Compound & Space group & Theory & Remark & Result \\
\hline
fcc Al(111)/fcc Au(111) interface & - & r2SCAN+rVV10 & - & work of separation per unit area 2.47 J/m2; shortest film–substrate distance 2.52 Å; contact potential difference Φ(Al) − Φ(Au) -1.18 eV \\
cubic YPt$_{3}$(100)/cubic Cu$_{3}$Au(110) interface, fit 2 & - & r2SCAN+rVV10 & - & work of separation per unit area 3.51 J/m2; shortest film–substrate distance 2.39 Å; contact potential difference Φ(YPt$_{3}$) − Φ(Cu$_{3}$Au) 0.696 eV \\
I4/m Nb5Se4(100) on R-3c GaF3(10-14) & - & r2SCAN+rVV10 with HSE06 band edges & this method failed a lab check: a barrier's change between two metals on one substrate & electron barrier height 0.531 eV; hole barrier height 7.23 eV \\
trigonal SnS$_{2}$(0001)/half-Heusler YPtSb(110) interface & - & r2SCAN+rVV10 & - & work of separation per unit area 0.954 J/m2; shortest film–substrate distance 2.44 Å; interfacial dipole 1.49 eV \\
CsCl-type NdHg(111)/monoclinic ZnV$_{2}$O$_{6}$(10$\bar{1}$) interface & - & r2SCAN+rVV10 & - & shortest film–substrate distance 2.15 Å \\
bcc Ta(100)/hexagonal WC(10$\bar{1}$0) interface & - & r2SCAN+rVV10 & - & work of separation per unit area 5.44 J/m2; shortest film–substrate distance 2.07 Å; contact potential difference Φ(Ta) − Φ(WC) -1.28 eV \\
SrPo (strontium polonide) & Fm$\bar{3}$m, No. 225 & r2SCAN & - & formation energy per atom -1.77 eV per atom \\
rhombohedral Ti$_{8}$C$_{5}$(0001)/orthorhombic BaCO$_{3}$(001) interface & - & r2SCAN+rVV10 & this method failed a lab check: work of separation & work of separation per unit area 0.643 J/m2 \\